* wurtzite AlN with Zn on 18.8% of the cation sites and compensating vacancies on 6.25% of the N sites, stress-free, one quasi-random Al39Zn9N45 cell, single domain: DFT (LDA) (remark: not checked against measurements) elastic constant C11 313 GPa, elastic constant C12 125 GPa, elastic constant C13 103 GPa, elastic constant C33 298 GPa, elastic constant C44 88 GPa
* clean Mo(110) surface, Si atom (bonded to N and 3 C) of intact adsorbed SiMe3(NMe2), 0.89 nm⁻² coverage: RPBE ΔSCF on r²SCAN+rVV10 geometries (remark: its lab check passed, but had no case like this; at best metastable, as a reacted form is lower; the hole is probably overscreened in this small cell) core-level Si 2p3/2 binding energy (from the Fermi level, calibrated to one measured line) 101.39 eV
* the gas-phase dissociative electron attachment e⁻ + SiMe2(OSiMe3)2 → (CH3)3SiOSi(CH3)OSi(CH3)3⁻ + CH3, parent molecule: octamethyltrisiloxane: PBE0-D3(BJ)//ωB97X-D3(BJ) (remark: not checked against measurements) thermochemical threshold energy at 0 K 2.83 eV
* t-ZrO2 (101) slab in vacuum (P42/nmc, 5 cation layers), top and bottom surfaces each with 6 H2O added per 45 Å², Miller indices of the 3.6 × 3.6 × 5.2 Å cell: PBEsol on r²SCAN+rVV10 geometries (remark: not checked against measurements; some molecules are loosely bound and turn easily; sensitive to the arrangement of H) magnitude of the difference between its faces' vacuum levels 0.01 eV
* am-InGaZnO4, In atom (bonded to 5 O; to 6 O without the defect; 2.81 Å from the defect) at an O vacancy holding one H (charge -1; as H on metal; the missing O was bonded to 1 In, 1 Ga and 1 Zn; nearest metals In at 1.5 Å, Ga at 1.6 Å, Ga at 2.6 Å, Ga at 3.5 Å and Ga at 3.6 Å): HSE06 on r²SCAN geometries (remark: such values missed their lab check, which had only other elements; a learned potential made the glass; the structure isn't a minimum in HSE06; metals trap two of the electrons, and in HSE06 such forms are almost never as stable as charge +1) quadrupole coupling C_Q of ¹¹⁵In 327 MHz
* bimolecular gas-phase addition step CH3OH + VOCl3 → V(CH3O)(OH)Cl3: ωB97M-V//ωB97X-D3(BJ) (remark: not checked against measurements) reaction enthalpy at 298 K 54.3 kJ/mol, Gibbs energy of reaction at 100 °C and 1 bar 111.5 kJ/mol, Gibbs energy of reaction at 200 °C and 1 bar 127.6 kJ/mol, Gibbs energy of reaction at 300 °C and 1 bar 143.6 kJ/mol, Gibbs energy of reaction at 400 °C and 1 bar 159.4 kJ/mol
* amorphous Rh65O35, melt-quenched: LDA on PBEsol geometries (remark: a learned potential made the glass) density of states at the Fermi level 1.0 states/(eV atom)
* 180° wall between polar domains on the (10-10) plane of wurtzite Al0.741Ca0.130Si0.130N, IDB*-type inversion domain wall (zigzag), one random occupation of a 216-site cell: r²SCAN on r²SCAN+rVV10 geometries (remark: not checked against measurements) wall energy 155 mJ/m², mean barrier for the wall to move one step, held flat 597 mJ/m²
* the aqueous cleavage of the Si-Si bond of SiH(SiH3)2-SiH3 (a cluster model of silicon) by H2F3⁻, 3 further explicit waters, etchant at 1 mol/L, associative path: ωB97M-V/SMD//B3LYP-D4 (remark: this method missed its lab check) Gibbs energy barrier at 25 °C (largest rise from the reactants or any minimum reached first) 111.2 kJ/mol, log10 of the Eyring rate per bond in s⁻¹ (25 °C, 1 mol/L of etchant) -6.7, log10 of the second-order Eyring rate constant per bond in L mol⁻¹ s⁻¹ (25 °C, dilute limit) -6.7
* Pt(MeCp)(CH3)3 adsorbed on Si-terminated PtSi(011) (axes b < a < c): rev-vdW-DF2 (remark: this method missed its lab check) adsorption energy (negative if bound) -1.02 eV, formation energy (against Pt(s), CH4(g) and H2(g)) 8.77 eV
* α-SnO (space group P4/nmm), Ta_i defect: r²SCAN+rVV10 (remark: this charge state isn't settled) Bader charge of the Ta atom (defect charge +1) 2.17 e
* HfO2/SiO2/Si(001), interstitial H (charge +1; 0.7 Å into the Si from the Si/SiO2 interface at the channel's upper face; nearest its centre are H at 0.0 Å, Si at 1.6 Å and Si at 1.7 Å) in a stack: PBEsol on HSE06 geometries (remark: atoms' shifts narrowly missed their lab check; one small model of the interface) initial-state Si 2p binding-energy shift caused by the defect (one atom 1.6 Å from the defect's centre) 0.83 eV, initial-state Si 2p binding-energy shift caused by the defect (one atom 1.7 Å from the defect's centre) 1.01 eV, initial-state O 1s binding-energy shift caused by the defect (one atom 2.5 Å from the defect's centre) 0.69 eV, initial-state O 1s binding-energy shift caused by the defect (one atom 2.6 Å from the defect's centre) 0.64 eV, initial-state Si 2p binding-energy shift caused by the defect (one atom 3.1 Å from the defect's centre) 0.33 eV, initial-state Si 2p binding-energy shift caused by the defect (one atom 3.2 Å from the defect's centre, the lower in value of 2 sorts there) 0.39 eV
* gas-phase reaction AsH2(NHtBu) → AsH + tBuNH2: ωB97M-V//PBE0-D3(BJ) (remark: not checked against measurements) reaction enthalpy at 298 K 115.4 kJ/mol, Gibbs energy of reaction at 298 K and 1 bar 70 kJ/mol, Gibbs energy of reaction at 500 K and 1 bar 39 kJ/mol, Gibbs energy of reaction at 700 K and 1 bar 9 kJ/mol
* gaseous BCl2(NHMe), name: dichloro(methylamino)borane: CCSD(T)//ωB97X-D3(BJ) (remark: not checked against measurements) adiabatic ionization energy 9.79 eV
* HfO2 (polar orthorhombic, No. 29) doped with Lu and Ta on 6.25% and 6.25% of the cation sites respectively, zero stress, one Hf28Lu2Ta2O64 special quasirandom structure (SQS): r²SCAN+rVV10 (remark: not checked against measurements) lattice constant a 5.233 Å, lattice constant b 5.023 Å, lattice constant c 5.048 Å
* Hf(OMe)4 adsorbed on dried amorphous SiO2, with strained, exposed Si and 1.4 free OH per nm², coverage 0.69 per nm², reacted: split into HfC3H9O3 (on O and Si) and CH3O (on Si), 1 Hf-O bond opened: rev-vdW-DF2//r²SCAN+rVV10 (remark: the same calculation in r2SCAN+rVV10 missed its lab check; one small patch, and a learned potential made the glass; counts from the monomer, though the vapour can be largely dimers; the surface is metastable, as it has a lower form; other products may be lower) reactive adsorption energy from the gas (negative if exothermic) -4.97 eV
* cubic C (space group Fd-3m), Mn at a substitutional site, N_defect = 1e20 cm^-3, charge state -1, free-carrier scattering omitted: PBEsol (partly with r²SCAN force constants) + T-matrix and Boltzmann transport (remark: the same calculation in r2SCAN missed its lab check on dopants that give free carriers; from a small supercell, whose images affect the defect strongly) mean phonon-defect scattering rate (4 THz) 1.2 ns⁻¹, mean phonon-defect scattering rate (6 THz) 14 ns⁻¹, mean phonon-defect scattering rate (8 THz) 460 ns⁻¹, mean phonon-defect scattering rate (12 THz) 80 ns⁻¹, mean phonon-defect scattering rate (16 THz) 130 ns⁻¹, mean phonon-defect scattering rate (24 THz) 100 ns⁻¹
* Ba-doped polar orthorhombic ZrO2 (Pca2₁) with Ba on 3.12% of cation sites and charge-compensating vacancies on 1.56% of O sites, film orientation (001), +3% biaxial strain, Zr31BaO63 simulation cell, one quasi-random structure: r²SCAN+rVV10 (remark: not checked against measurements) mean static permittivity (at fixed strain) 30.0, static permittivity normal to the film (at fixed strain) 31.9, mean optical permittivity 4.99, static permittivity along the long axis a (at fixed strain) 23.2, static permittivity along b (at fixed strain) 34.9, static permittivity along the polar axis c (at fixed strain) 31.9
* hydrogen interstitial near the heterointerface of an amorphous Al2O3 film on amorphous InGaZnO4, 0.5 Å deep in the amorphous InGaZnO4 measured from interface #1, number of bonds: 1 to O for charge +1 e, 1 to Ga and 1 to Zn for charge -1 e: DFT-HSE06 (remark: one site in one model; one charge is only metastable; this method missed its lab check) transition level above valence band of amorphous InGaZnO4 (+1/0) 6.11 eV, transition level below conduction band of amorphous InGaZnO4 (+1/0) -3.49 eV, transition level above valence band of amorphous Al2O3 (+1/0) 5.72 eV, transition level below conduction band of amorphous Al2O3 (+1/0) -0.28 eV, transition level above valence band of amorphous InGaZnO4 (+1/-1) 3.98 eV, transition level below conduction band of amorphous InGaZnO4 (+1/-1) -1.36 eV
* cubic BAs (space group F-43m), Ta_i defect: DFT-HSE06 (remark: a lower state may be missing; spin-orbit coupling matters here, and is left out; less sure for a partly filled d or f shell; a charge may not be stable; this method missed its lab check) transition level above valence band (+2/+1) 0.07 eV, transition level below conduction band (+2/+1) 1.76 eV
* wurtzite GaN (space group P63mc), Ti_Ga defect: DD-RSH-CAM (remark: this method missed its lab check on levels) emission width at 300 K (hole capture at charge 0) 0.60 eV
* gas-phase reaction SiPh(OMe)3 + H2O → Si(OH)(OMe)3 + C6H6: transition-state theory on ωB97M-V//PBE0-D3(BJ) (remark: not checked against measurements; the barrier from the reactants' complex may be much higher) log10 of the rate per molecule in s⁻¹ under 100 Pa of the co-reactant (200 °C) -15.4, log10 of the rate per molecule in s⁻¹ under 100 Pa of the co-reactant (300 °C) -12.4, log10 of the rate per molecule in s⁻¹ under 100 Pa of the co-reactant (400 °C) -10.3
* CHCOH* → CCOH* + H* on Ir(211): rev-vdW-DF2 (remark: this method missed its lab check) activation barrier from the adsorbed reactant 0.63 eV, energy of the transition state relative to the gas-phase reactant -3.46 eV
* amorphous oxide with a metal composition of In:Ga:Zn = 2:2:1, Ga atom (bonded to 4 O at 1.84 to 1.88 Å), melt-quench model no. 2, without defects: LAK on r²SCAN geometries (remark: such values missed their lab check; a learned potential made the glass) quadrupole coupling C_Q of ⁷¹Ga 9.0 MHz
* gas-phase dissociation GeH3(OMe) → GeH3 + OCH3: r²SCAN-D4//ωB97X-D3(BJ) (remark: not checked against measurements) bond dissociation energy at 0 K 3.43 eV
* gas-phase dissociation InMe(hfac) → In(hfac) + CH3, hfac: hexafluoroacetylacetonato: PBE0-D3(BJ)//ωB97X-D3(BJ) (remark: not checked against measurements) bond dissociation energy at 0 K 0.68 eV
* gaseous C6F14, name: perfluorohexane: ωB97X-D3(BJ) zero-point energy 2.177 eV
* the gas-phase dissociation RuOF4⁻ → RuOF3⁻ + F: ωB97M-V//ωB97X-D3(BJ) (remark: not checked against measurements; unsure, as CCSD(T) disagrees; a ground state's spin is unsure) dissociation energy at 0 K 3.58 eV
* the gas-phase dissociative ionization e⁻ + HfOBr2 → HfBr2 + O⁺ + 2 e⁻: ωB97M-V//ωB97X-D3(BJ) (remark: not checked against measurements; spin-contaminated) thermochemical threshold energy at 0 K 20.95 eV
* clean Cu(111) surface, reaction SiMe2(C2H4CF3)(NMe2) → SiMe2(C2H4CF3)* + NMe2* (SiMe2(C2H4CF3)(NMe2) = (dimethylamino)dimethyl(3,3,3-trifluoropropyl)silane), simulation cell cross-section 0.88 nm²: r²SCAN+rVV10 (remark: crowded by its periodic images) Bader charge of the reacting Cu atom at the transition state 0.21 e, Bader charge of the reacting Si atom at the transition state 2.32 e, Bader charge of the reacting N atom at the transition state -1.10 e
* HNEtMe adsorbed on bare TiN(100), not dissociated, surface concentration 0.86E14 cm-2: rev-vdW-DF2 shortest bond from adsorbate N to surface Ti 2.37 Å
* 4-formula-unit perovskite SrTiO3 cell containing 1 Bi and 1 Na in place of Sr atoms, most favorable arrangement found, cell and ions relaxed, space group Pm, pseudo-cubic axes with a ≤ b ≤ c, monodomain fixed-strain response at 0 K: DFT (LDA) (remark: the same calculation in r2SCAN+rVV10 missed its lab check; the cell is polar, so this may be a frozen ferroelectric's response; omits the quantum motion that keeps real SrTiO3 non-polar) mean static permittivity 91.7, static permittivity along a 95.1, static permittivity along b 125, static permittivity along c 55.0